First-principles data

Formula; Case; Theory; Remark; log10 of the uptake rate on Ru(0001) over that on hydroxylated Si3N4 at 150 °C; log10 of the uptake rate on Ru(0001) over that on hydroxylated Si3N4 at 250 °C; log10 of the uptake rate on Ru(0001) over that on hydroxylated Si3N4 at 350 °C
bare Ru(0001) versus β-Si3N4(0001) with 6.0 OH and 6.0 NH per nm²; "initial uptake of tricarbonyl(trimethylenemethane)ruthenium after the inhibitor bis(dimethylamino)dimethylsilane (100 Pa; a full layer wherever it stays), precursor at 10 Pa"; transition-state theory on optB88-vdW//r2SCAN+rVV10 (no better than guessing on published processes); "r2SCAN+rVV10 missed its lab check on sticking probabilities; first steps on ideal surfaces, not a film's selectivity; the slab has a lower form; this approach missed its lab check on selectivity; uptake on Ru(0001) may be too high; uptake on hydroxylated Si3N4 may be too high"; 8.5; 6.8; 5.6